First-principles data

Within HSE06 on r2SCAN geometries, an In atom (bonded to 5 O; 2.70 Å from the defect) at an O vacancy (charge 0; the missing O was bonded to 3 In and 1 Ga; nearest metals In at 1.5 Å, Ga at 1.8 Å, In at 2.6 Å, In at 2.7 Å and Ga at 3.2 Å) in InGaZnO4 in a low-density amorphous state at 5.53 g/cm³ (remark: such values missed their lab check, which had only other elements; a learned potential made the glass; includes a lasting rearrangement of the glass) is found to have a quadrupole coupling C_Q of ¹¹⁵In of -271 MHz.